pristine freestanding hexagonal SiO₂ bilayer with one H₂O molecule on it, translocation transition state
functional: r²SCAN+rVV10
widening of the opening (mean in-plane move of the nearest atoms away from the guest): 0.01 Å
largest displacement of an atom of the sheet: 0.11 Å
deformation energy of the sheet: 0.11 eV
net spin moment: 0.00 μB

V_O + H near the interface of a-Al₂O₃ on a-InGa₃Zn₂O₈, a-Al₂O₃ side of interface 2, d = 0.4 Å
functional: HSE
remark: one site in one model; includes a wider rearrangement of the stack; not checked against measurements
binding energy (positive if bound) relative to a free H atom (charge +1 before and after): 4.03 eV

amorphous indium zinc oxide with an atomic In:Zn ratio of 1:1, O atom (bonded to 2 In and 2 Zn; 3.95 Å from the defect) at an O vacancy holding two H (charge +2; as one H on metal and a hydroxyl; the missing O was bonded to 2 In and 1 Zn; nearest metals Zn at 1.9 Å, In at 2.0 Å, In at 2.3 Å, In at 3.2 Å and In at 3.4 Å)
functional: r²SCAN
remark: not checked against measurements; a learned potential made the glass; without the cell's charged background, about 0.2 eV higher per unit of positive charge; with the core hole its sign may differ
initial-state O 1s binding-energy shift (relative to its element's mean in the defect-free film): -0.18 eV
initial-state O 1s binding-energy shift (relative to the same atom without the defect): 0.05 eV

an N vacancy near the interface of Si3N4 on the polar faces of GaN, 1.4 Å into the amorphous Si3N4 from interface 2, the N face, (000-1), of GaN against Si3N4, at a site bonded to 3 Si
functional: HISS
remark: one site in one model; shallow levels aren't counted
stable charge with the Fermi level at the VBM of GaN: 1 e
stable charge with the Fermi level at the CBM of GaN: -1 e

amorphous indium gallium oxide with an atomic In:Ga ratio of 2:1, O atom (of a hydroxyl; neighbours Ga at 1.98 Å (which has 5 O), Ga at 2.10 Å (5 O), In at 2.14 Å (6 O); H at 1.005 Å; 1.01 Å from the defect) at interstitial H (charge +1; as a hydroxyl; nearest metals Ga at 2.5 Å, Ga at 2.6 Å, In at 2.7 Å, In at 2.8 Å and In at 2.9 Å)
functional: r²SCAN
remark: such values missed their lab check; a learned potential made the glass
quadrupole coupling C_Q of ¹⁷O: -4.33 MHz
field-gradient asymmetry η: 0.35

HI on the bare (010) surface of orthorhombic NiSi (Pnma, b the shortest lattice parameter), non-dissociative adsorption, θ = 0.89 nm⁻²
functional: rev-vdW-DF2
remark: the thin slab distorts; at best metastable, as a reacted form is lower in r2SCAN+rVV10
shortest bond from adsorbate I to surface Ni: 2.66 Å

β-gallium oxide (space group C2/m), native Ga interstitial, net charge +2, electron spin 1/2, roughly Cs local symmetry
functional: r²SCAN on HSE06 geometries
remark: this charge is never the stable one
net spin on all the Ga atoms: 0.49 electrons
net spin on all the O atoms: 0.51 electrons

CCC* dissociation into C2* and C* on the Si-terminated IrSi(011) surface (lattice parameters b < a < c)
functional: harmonic transition-state theory on rev-vdW-DF2
remark: this method missed its lab check on barriers
log10 of the forward rate constant in s⁻¹ (200 °C): -5.0
log10 of the forward rate constant in s⁻¹ (300 °C): -1.8
log10 of the forward rate constant in s⁻¹ (400 °C): 0.5
log10 of the backward rate constant in s⁻¹ (300 °C, per site at unit coverages): 5.9

ditantalum nitride (space group P-31m), V_N–Cl complex, lowest-energy V_N site, Cl neighbors: 6 Ta, incl. E_f(V_N), μ_Cl from Cl₂(g), μ_N from pure N
functional: r²SCAN
remark: not checked against measurements
solution energy (without zero-point energy): 6.19 eV
solution energy (with zero-point energy): 6.24 eV

bare Pt(111) slab, reaction RuCp2 → C10H9Ru* + H* (by C-H scission; RuCp2 = bis(cyclopentadienyl)ruthenium), cell footprint 1.07 nm², gas pressure set to 10 Pa
functional: transition-state theory on optB88-vdW//r²SCAN+rVV10
remark: r2SCAN+rVV10 missed its lab check on sticking probabilities; a higher saddle may lie on the way; assumes that the H is carried off; crowded by its periodic images; its electronic state is in doubt; the adsorbed molecule has a nearly broken bond; with estimated vibrations
log10 of the net rate per site in s⁻¹, ignoring competing reactions (150 °C): 2.1
log10 of the net rate per site in s⁻¹, ignoring competing reactions (250 °C): 4.0
log10 of the net rate per site in s⁻¹, ignoring competing reactions (350 °C): 4.1
log10 of the net rate per site in s⁻¹, ignoring competing reactions (450 °C): 4.1

c-[C(CH₂CH₃)CH(O)CHCHCHCH]* + O* → c-[C(CH₂CH₂)CH(O)CHCHCHCH]* + OH* on Ru(10-15)
functional: r²SCAN+rVV10//rev-vdW-DF2
remark: the same calculation in rev-vdW-DF2 missed its lab check
activation barrier from the separately adsorbed reactants: 1.69 eV

MoF₆(a) → MoF₅(a) + F(a) on the Mo(110) facet
functional: harmonic transition-state theory on optB88-vdW//rev-vdW-DF2
remark: the same calculation in rev-vdW-DF2 missed its lab check on barriers; an adsorbed state has a lower form, perhaps behind a barrier; the saddle is mainly another motion than the bond's breaking
log10 of the forward rate constant in s⁻¹ (200 °C): 6.7
log10 of the forward rate constant in s⁻¹ (300 °C): 7.8
log10 of the forward rate constant in s⁻¹ (400 °C): 8.6

Si₂Cl₆ on Si₀.₅Ge₀.₅(100)-(2×1):H, one H on every dimer atom, non-dissociative adsorption, θ = 0.82 nm⁻²
functional: RPBE-D3//r²SCAN+rVV10
remark: not checked against measurements; one random arrangement of the alloy
adsorption energy (negative if bound): -0.46 eV

wet-etch reaction in which aqueous HF₂⁻ breaks the Ge-Ge bond of germanium modeled as a GeF₃-GeH₃ cluster, 3 additional explicit H₂O, etchant at 1 mol L⁻¹, associative reaction path
functional: ωB97M-V/C-PCM//B3LYP-D4
remark: this method missed its lab check; no saddle was found, so a constrained structure stands in for it
Gibbs energy of the first transition state relative to the separated reactants (Ge-F forms, 25 °C): 32.7 kJ/mol

gaseous CuCp(PMe3), name: (cyclopentadienyl)(trimethylphosphine)copper
functional: binary-encounter-Bethe (BEB) theory on Hartree-Fock orbitals with an ωB97M-V threshold
remark: not checked against measurements; Hartree-Fock's electronic state may differ from DFT's
total electron-impact ionization cross section at 50 eV: 22.8 Å²
total electron-impact ionization cross section at 70 eV: 24.7 Å²
total electron-impact ionization cross section at 100 eV: 24.6 Å²
total electron-impact ionization cross section at 200 eV: 20.4 Å²
total electron-impact ionization cross section at 500 eV: 12.6 Å²
total electron-impact ionization cross section at 1000 eV: 7.81 Å²

the reaction SiHN(CH3)2* → SiN(CH3)2* + H* on Si-terminated Mo5Si3(110)
functional: r²SCAN+rVV10//rev-vdW-DF2
remark: not checked against measurements
reaction energy (each species adsorbed separately): -0.38 eV

amorphous Si2N2O with 1.7 NH2, 3.4 OH and 3.4 NH per nm², reaction O-H* + AsH3 → O-AsH2* + H2, 1.18 nm² cell
functional: rev-vdW-DF2//r²SCAN+rVV10
remark: r2SCAN+rVV10 missed its lab check on barriers; its edge-sharing tetrahedra may be unusually reactive; one patch of a glass that a learned potential made; the slab has a lower form
activation barrier (from the adsorbed state): 2.23 eV
transition-state energy (relative to the separated reactants): 1.96 eV

amorphous indium zinc oxide with an atomic In:Zn ratio of 1:2, O atom (bonded to 4 Zn; to 2 In and 3 Zn without the defect; 3.83 Å from the defect) at an O vacancy (charge 0; the missing O was bonded to 4 In; nearest metals In at 1.7 Å, In at 1.8 Å, In at 2.5 Å, Zn at 2.9 Å and In at 2.9 Å)
functional: r²SCAN
remark: not checked against measurements; a learned potential made the glass; includes a lasting rearrangement of the glass; with the core hole its sign may differ
initial-state O 1s binding-energy shift (relative to its element's mean in the defect-free film): 0.25 eV
initial-state O 1s binding-energy shift (relative to the same atom without the defect): -0.39 eV

HfO2 (space group Pca21), Ru on Hf's site, in the growth that favours it most, with chemical potentials relative to the elements of 0 eV for Ru and -7.76 eV for Hf
functional: r²SCAN with HSE06 band edges
remark: not checked against measurements
formation energy with Fermi level at valence band top (charge +3): -1.68 eV
formation energy with Fermi level at valence band top (charge +2): -1.40 eV
formation energy with Fermi level at valence band top (charge +1): -0.52 eV
formation energy with Fermi level at valence band top (charge 0): 1.59 eV
formation energy with Fermi level at valence band top (charge -1): 4.39 eV
formation energy with Fermi level at valence band top (charge -2): 8.24 eV

Al (space group Fm-3m), jump of one solute Re atom into a neighboring Al vacancy, 2.83 Å jump with fractional vector 0, 0.5, 0.5
functional: LAK + a wind-force scattering model
remark: the same calculation in r2SCAN missed its lab check; may depend on the cell's size
electron-wind coefficient K, the wind's effective charge times the resistivity (negative if pushed along the electron flow) (current along the jump): -1564 μΩ cm

gas-phase silylation reaction Al(CH₃)₃ + SiH₂Cl₂ → Al(SiHCl₂)(CH₃)₂ + CH₄
functional: transition-state theory with Eckart tunneling on CCSD(T)//ωB97X-D3(BJ)
remark: not checked against measurements
log10 of the rate constant in cm³ molecule⁻¹ s⁻¹ (100 °C, high-pressure limit): -32.7
log10 of the rate constant in cm³ molecule⁻¹ s⁻¹ (200 °C, high-pressure limit): -28.9
log10 of the rate constant in cm³ molecule⁻¹ s⁻¹ (300 °C, high-pressure limit): -26.3
log10 of the rate constant in cm³ molecule⁻¹ s⁻¹ (400 °C, high-pressure limit): -24.5

the gas-phase dissociative electron attachment e⁻ + Mo(CO)5(PF3) → Mo(CO)4(PF3)⁻ + CO
functional: ωB97M-V//ωB97X-D3(BJ)
remark: not checked against measurements
thermochemical threshold energy at 0 K: -0.40 eV

hexagonal tungsten carbide (space group P-6m2)
functional: RPBE
lattice constant a: 2.9339 Å
lattice constant c: 2.8571 Å
measured: a = 2.91, c = 2.84 Å (hexagonal)

5-layer stack of GaS in AbbA BccB AbbA BccB AbbA stacking, atomic planes listed from the bottom, A/B/C for anions and a/b/c for cations
functional: optB86b-vdW
remark: not checked against measurements
mean electrostatic potential at layer 2's atoms minus layer 1's (from the bottom): -8.5 mV
mean electrostatic potential at layer 3's atoms minus layer 2's (from the bottom): 15.7 mV
mean electrostatic potential at layer 4's atoms minus layer 3's (from the bottom): -15.7 mV
mean electrostatic potential at layer 5's atoms minus layer 4's (from the bottom): 8.5 mV

reaction Cu(dmap)2(g) + 2 Al(C2H5)3(g) → CuAl2(s) + Hdmap(g) + CH3N(CH3)CH2C(CH3)O(g) + 6 C2H4(g) + 3 H2(g), Hdmap: 1-dimethylamino-2-propanol, dmap: 1-dimethylamino-2-propoxide
functional: ωB97M-V with measured sublimation enthalpies and rev-vdW-DF2's formation energy of the solid
remark: this method missed its lab check
reaction enthalpy at 298 K: 4.13 eV

gas-phase dissociative electron attachment e⁻ + TeHMe → TeMe⁻ + H
functional: CCSD(T)//ωB97X-D3(BJ)
remark: not checked against measurements
thermochemical threshold energy at 0 K: 1.02 eV

gaseous TiH⁺, triplet, cation of: titanium monohydride
functional: r²SCAN-D4//ωB97X-D3(BJ)
remark: the singlet is spin-contaminated, so the true gap is probably about twice this
electronic energy of the singlet relative to the triplet: 0.63 eV

bare RuAl(110) surface, surface Ru atom (bonded to H, 6 Al and 4 Ru; 0.1 Å above the adsorbate-free surface's top heavy atom; one of 2 alike) beside intact adsorbed SiMe3(NHSiMe3), adsorbed at a surface density of 1.00 × 10¹⁴ per cm²
functional: r²SCAN ΔSCF on r²SCAN+rVV10 geometries
remark: its lab check passed, but had no case like this; its calibration, in a metal, may not carry over; at best metastable, as a reacted form is lower
core-level Ru 3d5/2 binding energy (from the Fermi level, calibrated to one measured line): 278.61 eV

an isolated pair of neutral N and I atoms, lowest electronic state found, spin-unrestricted
functional: scalar-relativistic r²SCAN
net number of unpaired spins (0.5 Å apart): 2
net number of unpaired spins (0.6 Å apart): 0.00
net number of unpaired spins (0.7 Å apart): 0.00
net number of unpaired spins (0.8 Å apart): 0.00
net number of unpaired spins (0.9 Å apart): 2
net number of unpaired spins (1 Å apart): 2

an adlayer of CH3O on Al/Ni-terminated NiAl(110), 0.94 nm² cell
functional: RPBE//rev-vdW-DF2
remark: not checked against measurements; the surface itself rearranges; at best metastable in rev-vdW-DF2
mean formation energy per adsorbate (11.7 per nm², against CH4(g), H2O(g) and H2(g)): 1.63 eV

unmodified cobalt (0001), ordered monolayer of the amine C6H7N (R-NH2 → RNH2*, R = phenyl), 4.76 × 10¹⁴ molecules/cm², 2 per cell
functional: r²SCAN+rVV10 on rev-vdW-DF2 geometries
remark: this kind of calculation missed its lab check; such changes were mostly too negative
change in work function on coating: -2.44 eV

gas-phase dissociative electron attachment e⁻ + Ag(Me-amd) → Ag⁻ + Me-amd, Me-amd: N,N'-dimethylacetamidinato
functional: r²SCAN-D4//ωB97X-D3(BJ)
remark: not checked against measurements
thermochemical threshold energy at 0 K: 0.56 eV